Simulation summary

crystal, space group, system, theory, remark, result
SiGe, "P-1, no. 2", "Co_Si defect (next to 1 Ge and 3 Si), 1 in 16", PBE, "doubtful: the moment doesn't fit the electron count, so bands are partly filled on this k-mesh", net spin moment of the cell 0.641 μB; largest spin moment on one atom 0.243 μB
Co2GeSi, P21, "(001) surface, 4.6 Å film", PBE, -, surface energy 1.77 J/m²